DFT results

LiScNiGe (F-43m) by rVV10 => formation energy per atom -0.6 eV/atom